formula, symmetry, functional, net magnetic moment [μB per atom]
Cl2 Pd1, C2/m, optB86b-vdW, 0.0